HSE06 gives tetragonal AsBe2CaP in I4mm, No. 107 a calculated Eg (direct) of 1.391 eV.
HSE06 predicts that tetragonal AuInPd2 in P4/mmm, No. 123 has a mean density of states in a window of roughly ±0.2 eV centred on EF of 0.162 states/eV per atom and a mean carrier speed at the Fermi energy of 7.313 10⁵ m/s.
rev-vdW-DF2 gives hexagonal Al2Cd3La in P6/mmm, No. 191 a mean density of states in a window of roughly ±0.2 eV centred on EF of 0.544 states/eV per atom, a G_VRH of 25.57 GPa, a Young's modulus E in the Hill approximation of 66.90 GPa, a c11 of 89.38 GPa, a c12 of 43.16 GPa and a c13 of 38.11 GPa.
HSE06 gives orthorhombic AgAsBaO4 in Cmcm, No. 63 a calculated Eg of 3.23 eV.
TM gives monoclinic La6SSb3Se2 in C2/m, No. 12 (+3% strain applied along the [010] axis) a mean density of states in a window of roughly ±0.4 eV centred on EF of 0.454 states/eV per atom, a strain energy per atom of 12.22 meV per atom and a uniaxial stress (tension positive) of 4.110 GPa.
PBEsol gives Ba8SiGe3O16 in Pm a heat of formation of -2.69 eV per atom.
r2SCAN gives GaAl4P4As in R3m a volumetric mass density of 2.984 g/cm^3, an average nearest-neighbor distance of 2.376 Å, a lattice parameter a of 3.898 Å, a c-axis length of 47.75 Å and a ⟨d⟩ from the As site to its 4 NNs of 2.425 Å.
TM gives 1T-S2Ta (biaxial ε∥ = +2.4%, (0001) plane) a mean density of states in a window of roughly ±0.2 eV centred on EF of 0.601 states/eV per atom and a mean carrier speed at the Fermi energy of 4.698 10⁵ m/s.
PET-OMat-S (machine-learned potential) gives monoclinic AuBa2In3 in Cm, No. 8 (at p = 8 GPa) a volume per atom of 27.0 Å3/atom.
r2SCAN+SOC predicts that rhombohedral Cu4Ni2Sb3Sn3 in R32, No. 155 (+3% biaxial (11-20) strain at constant perpendicular cell length) has a mean density of states in a window of roughly ±0.4 eV centred on EF of 0.414 states/eV per atom.
PBEsol predicts that KRb2InCl6 in R-3 has a bulk modulus B0 of 16 GPa.
r2SCAN+SOC gives cubic H6MgRbRh in F-43m, No. 216 a heat of formation of -0.20 eV per atom.